r2SCAN meta-GGA predicts that hcp-Ru STGB (11-21)[1-100] with In solute (substitutional for Ru in the GB plane, 0.84 nm² per solute) (remark: this method missed its lab check) has a segregation energy from a substitutional site in bulk Ru (negative if bound) of -0.45 eV.